Computed values

* In4NP2As in #25: PET-MAD-S 1.6 (machine-learned potential) lowest optical phonon at the zone centre (negative if imaginary) 56.99 cm⁻¹